DFT results

We ran DFT (r2SCAN) on the Fe₃Ge(331) surface [Fm-3m] (remark: perhaps lowered by a distortion) and found that its surface energy σ is 1.7 J/m².